DFT (PBE) predicts that the (001) surface of NbH (I4/mmm) (11.8 Å film) (remark: doubtful: it includes the strain energy of another functional's geometry) has a surface formation energy of 2.4 J m-2.